Zn2AlO2N (Cmc21), Ag at the Al position (Ag(Al)) by r2SCAN, against HSE06's band edges → donor ionization energy ΔED from the conduction band edge 2.00 eV, acceptor ionization energy ΔEA from the valence band edge 1.98 eV, deepest defect level measured from the nearest band edge 1.33 eV
BeZnSi2P4 (I-4), Mn interstitial (Mn(i)) by r2SCAN, against HSE06's band edges → donor ionization energy ΔED from the conduction band edge 0.65 eV, deepest defect level measured from the nearest band edge 0.91 eV
realgar (As4S4) (P21/c), Ru on As's site by r2SCAN+rVV10, against HSE06's band edges → donor ionization energy ΔED from the conduction band edge 1.87 eV, acceptor ionization energy ΔEA from the valence band edge 0.96 eV, deepest defect level measured from the nearest band edge 0.96 eV, peak emission energy Eem of the defect 1.04 eV, classical capture barrier height in the configuration coordinate diagram 1.05 eV
Zn6VO4(PO4)3 (P1), W at the vanadium position (W(V)) by r2SCAN, against HSE06's band edges → donor ionization energy ΔED from the conduction band edge 1.34 eV, deepest defect level measured from the nearest band edge 1.34 eV, peak emission energy Eem of the defect 2.96 eV, classical capture barrier height in the configuration coordinate diagram 2.48 eV
ordered In1.5Ga0.5O3 (Ia-3), Cl interstitial (Cl(i)) by r2SCAN, against HSE06's band edges → donor ionization energy ΔED from the conduction band edge 1.14 eV, acceptor ionization energy ΔEA from the valence band edge 2.09 eV, deepest defect level measured from the nearest band edge 1.14 eV
Sr4HfO6 (R-3c), Cu interstitial (Cu(i)) by r2SCAN, against HSE06's band edges → donor ionization energy ΔED from the conduction band edge 0.89 eV, acceptor ionization energy ΔEA from the valence band edge 4.59 eV, deepest defect level measured from the nearest band edge 0.90 eV
GaGeO3 (P-31m), Sb at the Ge position (Sb(Ge)) by r2SCAN, against HSE06's band edges → donor ionization energy ΔED from the conduction band edge 0.95 eV, deepest defect level measured from the nearest band edge 0.95 eV, peak emission energy Eem of the defect 1.64 eV, classical capture barrier height in the configuration coordinate diagram 0.50 eV
Sc2S3 (Fddd), Ge at the Sc position (Ge(Sc)) by r2SCAN, against HSE06's band edges → donor ionization energy ΔED from the conduction band edge 1.19 eV, acceptor ionization energy ΔEA from the valence band edge 0.92 eV, deepest defect level measured from the nearest band edge 0.92 eV